When Au2CdMg3 [P-3m1, No. 164] is calculated with r2SCAN, the magnetic moment is 0.0 μB per atom.

We ran r²SCANh on SrTi8Sn15O32 [Cm] and found that its magnetic moment is 0.0 μB per atom.

We ran r²SCAN+rVV10 on Au2Sc [I4/mmm, No. 139] and found that its magnetic moment is 0.0 μB per atom.

We ran r²SCAN+rVV10 on CNd5Se4 [I4/m, No. 87] (remark: 4f moments left out) and found that its magnetic moment is 0.0 μB per atom.